Simulation summary

[SevenNet-0 (machine-learned potential)] Mg2ZrMnN4 [No. 10]: ΔEf = -0.87 eV per atom
[PBEsol] Mg4In3Ga [No. 123]: ΔEf = -0.13 eV per atom
[SCAN] K5CuBi2 [No. 166] (remark: doubtful: it includes the strain energy of another functional's geometry): ΔEf = -0.38 eV per atom
[RPA@r²SCAN] InAlB2N4 [No. 121]: ΔEf = -0.50 eV per atom
[PBEsol] LiHfPtGa [No. 216]: ΔEf = -0.85 eV per atom
[HSE06] CaAgCl6 [R-3m] (remark: doubtful: it includes the strain energy of another functional's geometry): ΔEf = -0.86 eV per atom
[PBEsol] V2SnO6 [No. 162], FM ordering: ΔEf = -2.16 eV per atom
[r2SCAN] BaLi2SiS3Se [No. 1]: ΔEf = -1.57 eV per atom
[HSE06] Ba4W2SO7 [No. 12]: ΔEf = -2.17 eV per atom
[vdW-DF3-opt1] Hg4AgAl3 [No. 123]: ΔEf = 0.13 eV per atom
[r2SCAN] TiMoRu2 [No. 123]: ΔEf = -0.31 eV per atom
[PET-MAD-S 1.6 (machine-learned potential)] Al2B2P3As [No. 156]: ΔEf = -0.24 eV per atom
[MACE-MPA-0 (machine-learned potential)] MoCd12 [No. 204]: ΔEf = 0.14 eV per atom
[TM] wurtzite ZnS [P63mc], started as wurtzite: ΔEf = -0.77 eV per atom [lab value: ZnS (phase not stated): formation enthalpy -48.5 kcal/mol (298 K)]
[LDA] Sr3PtAl2InSi2 [No. 38] (remark: doubtful: it includes the strain energy of another functional's geometry): ΔEf = -0.61 eV per atom
[PBEsol] CoIrAgCu [Pmm2]: ΔEf = 0.33 eV per atom
[PBEsol] A15 Cr3Ru [No. 223]: ΔEf = 0.08 eV per atom
[r2SCAN] KAu2P [I-42d]: ΔEf = -0.43 eV per atom
[PBEsol] BeHg2Te2Se [No. 8]: ΔEf = -0.16 eV per atom
[HSE06] TaAu3 [No. 187]: ΔEf = 0.00 eV per atom
[PET-OMat-S (machine-learned potential)] TlInSn2Bi2 [No. 1]: ΔEf = 0.05 eV per atom
[r2SCAN] CrAu6In [No. 123], FM ordering: ΔEf = -0.09 eV per atom
[r2SCAN] B5NAs2Sb2 [No. 160]: ΔEf = 0.38 eV per atom
[HSE06] In5GaP2As4 [No. 99] (remark: doubtful: it includes the strain energy of another functional's geometry): ΔEf = -0.03 eV per atom
[vdW-DF3-opt1] Hf2W2C3 [No. 12] (remark: doubtful: it includes the strain energy of another functional's geometry): ΔEf = -0.63 eV per atom
[SCAN+rVV10] Bi3S4 [No. 12]: ΔEf = -0.25 eV per atom
[rVV10] C6H7NSe3 [P21/m]: ΔEf = 0.07 eV per atom
[PBEsol] RuCo4Al5 [Cmmm]: ΔEf = -0.63 eV per atom
[SevenNet-l3i5 (machine-learned potential)] CrNi12Sn3 [No. 123]: ΔEf = -0.17 eV per atom
[PBEsol] Na2TlInI4 [No. 74]: ΔEf = -1.02 eV per atom
[optB88-vdW] Ta2W3Mo2 [R-3m] (remark: doubtful: it includes the strain energy of another functional's geometry): ΔEf = -0.12 eV per atom
[TPSS] Hf2PdSb3 [No. 115]: ΔEf = -0.51 eV per atom